Computed values

SiH2I adsorbed on Ni-terminated δ-Ni2Si(100) (axes b < a < c) precovered with 5.7 CO per nm², 1.05 nm² cell
functional: rev-vdW-DF2
remark: the layer rearranges into a higher form than its reference, and a lower one may exist
shortest adsorbate-to-substrate Si–Ni bond distance: 2.27 Å
shortest adsorbate-to-substrate I–Ni bond distance: 2.53 Å
internal Si-H bond length of the adsorbate: 1.49 Å
internal Si-I bond length of the adsorbate: 2.67 Å